According to HSE06@PBE, the (110) surface of LiAlF4 [P-43m] (5.9 Å film) has a computed E_g (direct) of 9.158 eV.